Simulation summary

PtZrS4 (P2/m), +2% biaxial strain in the (100) plane / GLLB-SC / effective mass of electrons 0.46 mₑ